{"compound": "ilmenite-type ZnGeO3", "space_group": "R-3, #148", "system": "Si_Zn center, 1 in 8", "method": "PET-MAD-S 1.6 (machine-learned potential)", "substitution energy E_sub [eV]": 1.14}
{"compound": "Lu2Cu2In", "space_group": "P4/mbm", "method": "HSE06 hybrid DFT", "remark": "doubtful: it includes the strain energy of another functional's geometry", "formation energy [eV per atom]": -0.41}
{"compound": "Sr6Mg2N", "space_group": "Fm-3m, #225", "system": "neutral Vac_Sr center, 36-atom cell, from the pure elements", "method": "optB88-vdW", "remark": "doubtful: it includes the strain energy of another functional's geometry", "defect formation enthalpy ΔH_f [eV]": 0.99}
{"compound": "InAl4As2Sb3", "space_group": "Cm, #8", "system": "neutral In_As center (site 2 of 2), 30-atom cell, from the pure elements", "method": "PBEsol+D3(BJ)", "remark": "doubtful: it includes the strain energy of another functional's geometry", "defect formation enthalpy ΔH_f [eV]": 2.78}
{"compound": "HfSeTe", "space_group": "Cm, #8", "system": "sheet, 1 layer", "method": "vdW-DF-cx", "IP [eV]": 4.90}
{"compound": "BaTiAs2O8", "space_group": "P-3, #147", "system": "Sn_As center, 1 in 6", "method": "vdW-DF-cx", "net μ_spin per cell [μ_B]": 0.999, "highest spin moment of any atom [μ_B]": 0.488}
{"compound": "Ba3Ir4In4", "space_group": "I-42m, #121", "system": "neutral Vac_Ir center, 33-atom cell, from the pure elements", "method": "GGA-PBEsol", "defect formation enthalpy ΔH_f [eV]": 0.87}
{"compound": "TiMnO4", "space_group": "Cccm", "system": "neutral Ti vacancy, 36-atom cell", "method": "HISS", "remark": "doubtful", "net μ_spin per cell [μ_B]": 14, "highest spin moment of any atom [μ_B]": 2.777}
{"compound": "Cs2LiMnH6", "space_group": "P-3", "system": "neutral Mn interstitial, 30-atom cell, from the pure elements", "method": "AM05", "defect formation enthalpy ΔH_f [eV]": 2.10}
{"compound": "Hf2V3Pt", "space_group": "R-3m, #166", "method": "PBEsol+DMFT", "long-time d-shell moment in the paramagnet (maximum over sites) [μ_B]": 0.237, "highest instantaneous on-site magnetic moment of the d electrons [μ_B]": 1.918}
{"compound": "(100)-oriented Sc3Pt2Al surface", "space_group": "Immm, #71", "system": "3.5 Å film", "method": "HSE06 hybrid DFT", "remark": "doubtful: it includes the strain energy of another functional's geometry", "surface energy γ [J/m²]": 1.40}
{"compound": "WMo9Ge6", "space_group": "C2, #5", "system": "neutral W_Ge center (next to 9 Mo and 1 W), 32-atom cell", "method": "r2SCAN meta-GGA", "mean density of states in a window of roughly ±0.4 eV centred on E_F [states/eV per atom]": 0.628}
{"compound": "delta-WN", "space_group": "P-6m2", "system": "Rh substituting for W, 1 in 18", "method": "DFT-LDA", "remark": "doubtful: it includes the strain energy of another functional's geometry", "substitution energy E_sub [eV]": 0.23}
{"compound": "wurtzite GaP", "space_group": "P63mc", "system": "Li substituting for Ga, 1 in 18", "method": "SevenNet-0 (machine-learned potential)", "substitution energy E_sub [eV]": 1.04}
{"compound": "rhombohedral BaTiO3", "space_group": "R3m", "system": "Pt substituting for Ti, 1 in 9", "method": "DFT-LDA", "remark": "doubtful: it includes the strain energy of another functional's geometry", "substitution energy E_sub [eV]": 8.05}
{"compound": "V2Al3", "space_group": "Cmcm, #63", "method": "PET-MAD-S 1.6 (machine-learned potential)", "formation energy [eV per atom]": -0.15}